First-principles data

Q: What does optB88-vdW give for a (1 1 0) slab of Ru3B (Cmcm) (slab thickness = 5.3 Å)?
A: The N(E) within ~0.2 eV of EF is 1.114 states/eV per atom.

Task: estimate the LDA result for the (001) surface of SrMg2Rh (Cmcm) (8.0 Å film).
Answer: work function φ 3.58 eV

Q: What does SOGGA11 give for HfAuIn (Cmcm)?
A: The N(E) within ~0.4 eV of EF is 0.365 states/eV per atom.

Task: estimate the r²SCAN result for a neutral O-site vacancy (site 3 of 4) in MgCdZn6O8 (P3m1) (32-atom simulation cell).
Answer: average nearest-neighbor outward relaxation at the defect site -0.064 Å and greatest distance moved by any host atom 0.118 Å

Q: What does SevenNet-l3i5 (machine-learned potential) give for Ni incorporated on the Fe sublattice in MnFe2ZnN (P4/mmm) (1/12 substitution)?
A: The ΔE_sub is -0.25 eV.

Task: estimate the r²SCAN result for Ga incorporated on the In sublattice in ScPtIn2 (Cmcm) (1/16 substitution).
Answer: cell length a 4.285 Å, b lattice parameter 10.13 Å, c lattice constant 7.519 Å, average distance from the dopant site to its 12 nearest neighbors 3.015 Å and relative variation of the volume per atom -1.105 %

Q: What does PBEsol give for a (1 0 0) slab of Cs2PbBr4 (C2/m) (slab thickness = 6.2 Å)?
A: The ionization energy is 5.02 eV.

Q: What does HSE06+D3 give for a freestanding sheet of HfSnPtSe6 (Cm) (1-layer slab)?
A: The electron affinity is 4.59 eV.

Q: What does HSE06 give for Re incorporated on the In sublattice in delafossite CuInO2 (1/7 substitution) (remark: doubtful: it includes the strain energy of another functional's geometry)?
A: The ΔE_sub is 2.72 eV.

Task: estimate the r²SCAN result for PtSi4P4 (P1).
Answer: formation energy from the elements -0.29 eV atom⁻¹

Task: estimate the MACE-MPA-0 (machine-learned potential) result for a neutral Nb interstitial in Sr3Nb2O7 (I4/mmm) (24-atom cell, from the pure elements).
Answer: defect formation enthalpy ΔHf 6.81 eV

Task: estimate the r²SCAN+D3(BJ) result for KAuCl4 (P2_1/c).
Answer: calculated largest Eg near the Fermi energy 2.848 eV and calculated energy gap between occupied and unoccupied states 1.626 eV

Q: What does rVV10 give for As incorporated on the S sublattice (site 6 of 6) in HfTiPtS6 (P3m1) (1/24 substitution) (remark: doubtful)?
A: The total spin moment per cell is 0.456 μB and the largest atomic spin magnetic moment is 0.097 μB.

Q: What does r²SCAN give for MgRh3In2 (P4/mmm)?
A: The N(E) within ~0.2 eV of EF is 0.236 states/eV per atom.

Q: What does MACE-MPA-0 (machine-learned potential) give for a neutral N vacancy in Hf3MnN (Cmcm) (30-atom cell, from the pure elements)?
A: The defect formation enthalpy ΔHf is 4.02 eV.

Q: What does r²SCAN give for Al substituting for Pb (site 2 of 4) in Pb4SnSe4Te (Cm) (1 in 12)?
A: The ΔE_sub is 0.82 eV.

Q: What does r²SCAN give for CsKNiC4N4 (C2/c)?
A: The cell length a is 10.10 Å, the b lattice parameter is 13.86 Å and the c lattice constant is 7.393 Å.

Task: estimate the r²SCAN result for Rb3Na6SbAs2O12 (I222).
Answer: ρ 3.692 g/cc, mean distance to the closest neighbouring atom 2.040 Å, cell length a 5.834 Å, b lattice parameter 7.554 Å, c lattice constant 17.51 Å and Sb–neighbour distance averaged over the 4 closest atoms 1.888 Å

Q: What does SevenNet-0 (machine-learned potential) give for LiCuAg2ZrSe4 (P-42m)?
A: The formation energy from the elements is -0.70 eV atom⁻¹.

Q: What does MACE-MPA-0 (machine-learned potential) give for Ag2Cr2SnS6 (C2/m) (remark: without LO-TO splitting)?
A: The highest optical phonon frequency at Γ is 346 cm-1.

Task: estimate the PBEsol result for a neutral O vacancy in cubic perovskite SrFeO3 (Pm-3m) (35-atom cell, from the pure elements).
Answer: defect formation enthalpy ΔHf 1.85 eV

Task: estimate the HSE06 result for the (110) surface of NbPt4Pd2 (C2/m) (10.7 Å film).
Answer: N(E) within ~0.2 eV of EF 0.427 states/eV per atom

Task: estimate the HSE06 result for a (110) slab of PtPdTe4 (approximately 12 Å thick, indexed in the unit cell of the ordered structure).
Answer: calculated energy band gap 0.00 eV

Q: What does mBEEF give for a (11-20) slab of LaCrAs2 (approximately 8 Å thick, indexed in the unit cell of the ordered structure)?
A: The N(E) within ~0.2 eV of EF is 0.322 states/eV per atom, the degree of spin polarisation around EF is 42.29 % and the largest atomic spin magnetic moment is 3.434 μB.

Q: What does r²SCAN give for La2PbSnO6 (R3)?
A: The hole effective mass (harmonic mean over directions) is 2.083 m_0, the G_VRH is 34.97 GPa, the Young's modulus E in the Hill approximation is 93.66 GPa, the elastic stiffness constant C11 is 204.0 GPa, the elastic stiffness constant C12 is 123.8 GPa and the elastic stiffness constant C13 is 77.46 GPa.

Q: What does HSE06 give for a (1 1 0) slab of TaRuFeAl (F-43m) (slab thickness = 8.5 Å)?
A: The largest atomic spin magnetic moment is 2.700 μB.

Q: What does HISS+SOC give for a (1 0 0) slab of NiBi4 (P4/nbm) (slab thickness = 9.7 Å)?
A: The calculated energy band gap is 0.00 eV.

Q: What does optB88-vdW give for Lu2SnCl2 (P-3m1)?
A: The lowest optical-branch frequency at the BZ center (negative for an imaginary mode) is 66.30 cm-1.

Q: What does r²SCAN give for P substituting for As (next to 6 Hf) in MnHfAs2 (P-3m1) (6.25% P)?
A: The N(E) within ~0.4 eV of EF is 0.321 states/eV per atom, the degree of spin polarisation around EF is 3.72 %, the total spin moment per cell is 32.65 μB and the largest atomic spin magnetic moment is 4.110 μB.

Q: What does HSE06 give for BaMg2S3 (Immm)?
A: The formation energy from the elements is -1.81 eV atom⁻¹.

Q: What does mBEEF give for ScTi2Ru3 (P4/mmm)?
A: The calculated energy band gap is 0.00 eV.

Task: estimate the r²SCAN+SOC result for Zn incorporated on the Ga sublattice in VGa2Al8 (P-1) (1/6 substitution).
Answer: N(E) within ~0.4 eV of EF 0.396 states/eV per atom